compound, theory, advance of the dopant front during drive-in [nm], sheet resistance Rsq [Ω/sq], junction abruptness [nm/decade], active dopant conc. (surface) [10¹⁹ cm⁻³]
"35 nm of Si with 1×10²¹ cm⁻³ As on 1×10¹⁸ cm⁻³ In, after 0.02 s at 1250 °C", VASP (LDA), 5.23, 160, 0.628, 22.7